Calculated properties

formula & space group & functional & remark & mixing energy relative to Mo and W in the Im$\bar{3}$m structure [meV per atom] \\
\hline
ordered Mo$_{0.25}$W$_{0.75}$ & Fm$\bar{3}$m, #225 & WC & doubtful: it includes the strain energy of another functional's geometry & -5.030 \\